{"compound": "polar Pca2_1 Hf₀.₅Zr₀.₅O₂(001) slab between the (110) faces of two tungsten electrodes shorted together", "system": "8 cation planes thick, ordered alloy, bcc W strained to fit the film, abrupt single-domain model, polarization counted from cubic fluorite, polarized from bottom to top, with one added H atom in the top electrode, one per 79 Å², neutral cell", "method": "LDA on r²SCAN+rVV10 geometries", "remark": "not checked against measurements", "uncorrected formation energy of the extra H referenced to H₂ at 0 K [eV]": 0.14}